First-principles data

We ran r²SCAN+rVV10 on the reaction Ru(tmm)(CO)3 → C7H5O3Ru* + H* (by C-H scission; Ru(tmm)(CO)3 = tricarbonyl(trimethylenemethane)ruthenium) at a full inhibitor layer of butanal (bound by butanal → C4H7O* + ½ H2; 3.8 per nm²) on bare Ru(0001) (1.57 nm² cell) (remark: not checked against measurements; the inhibitors move aside, over an unknown barrier) and found that its E_TS − E(separated reactants) is 0.52 eV, its activation barrier relative to the adsorbed state is 1.13 eV, its inhibitor-induced shift in transition-state energy (inhibited minus uninhibited surface, each at its best site) is 4.15 eV and its adsorbed-product state energy with respect to the isolated reactants is -0.15 eV.

We ran r²SCAN+rVV10 on the reaction Si-N + NH3 → Si-NH2 + H-N of one molecule with one Si-N bond in amorphous SiBCN network in which 8% of the atoms are hydrogen (simulation cell Si₂₈B₂₄N₅₄C₈H₁₀) (arithmetic mean across 3 typical bonds) (remark: barely checked against measurements; the glass is a bond-switching model; this glass's gap and easiest reactions may be those of defects; probably about 0.2 eV too low, to judge by coupled cluster on molecules; many such bonds gave no path; at some sites the attacked bond doesn't fully break) and found that its E(TS) − E(free molecule) − E(empty glass) is 3.49 eV and its activation energy relative to the molecule's lowest-energy state next to the bond is 2.68 eV.